PBEsol run on La8PdSn2(0 0 1) (C2/m), 19.3 Å slab finished: density of states within about 0.2 eV of the Fermi energy = 1.109 states/eV per atom
vdW-DF2 run on La4AuBr5 (C2/m), (010) surface, 6.1 Å film finished: density of states within about 0.2 eV of the Fermi energy = 0.814 states/eV per atom
PBEsol run on AuNi2Sn2(11-20) (P3m1), 4.3 Å slab finished: density of states within about 0.2 eV of the Fermi energy = 0.759 states/eV per atom
r²SCAN run on AlGa2Mn3(0 1 0) (Cmmm), 11.4 Å slab finished: density of states within about 0.2 eV of the Fermi energy = 0.423 states/eV per atom, spin polarization near the Fermi level = -39.76 %, maximum spin magnetic moment on a single atom = 3.913 Bohr magnetons
LDA run on AgRu5Sc6(0 0 1) (Immm), 20.2 Å slab finished: density of states within about 0.2 eV of the Fermi energy = 0.651 states/eV per atom
TM run on MgSr2Zn (Fm-3m) finished: density of states within about 0.2 eV of the Fermi energy = 0.811 states/eV per atom, average Fermi velocity = 4.672 10⁵ m/s
PBEsol run on Pd5Rh (Cmmm) finished: density of states within about 0.2 eV of the Fermi energy = 2.030 states/eV per atom
MS-PBEl run on HfZrS2Te2 (C2/m) finished: density of states within about 0.2 eV of the Fermi energy = 0.124 states/eV per atom
PBEsol+D3 run on Ba3Ge4In2 (C2/m) finished: density of states within about 0.2 eV of the Fermi energy = 0.148 states/eV per atom
HSE06 run on In3SnBi (P21/m) (remark: doubtful) finished: density of states within about 0.2 eV of the Fermi energy = 0.273 states/eV per atom
r²SCAN run on Mg3PtAu2 (P4/mmm), (101) surface, 12.1 Å film (remark: doubtful) finished: density of states within about 0.2 eV of the Fermi energy = 0.308 states/eV per atom
HSE06 run on Hg2ORb4 (C2/m) finished: density of states within about 0.2 eV of the Fermi energy = 0.295 states/eV per atom